Task: estimate the r2SCAN+U+rVV10 result for K₂VBr₄ [#65].
Answer: net magnetization 0.43 μB/atom